{"compound": "CeIr2", "space_group": "Fd-3m", "system": "compare: elements", "method": "GGA-PBEsol", "DFT energy gap at the PBEsol level [eV]": 0.00, "measured": "band gap = 0 eV (a metal, no gap)"}
{"compound": "CO2", "space_group": "I-42d", "system": "compare: structure", "method": "GGA-PBEsol", "DFT energy gap at the PBEsol level [eV]": 7.65}
{"compound": "LuLiO₂", "space_group": "I4₁/amd", "system": "compare: structure", "method": "GGA-PBEsol", "DFT energy gap at the PBEsol level [eV]": 3.94}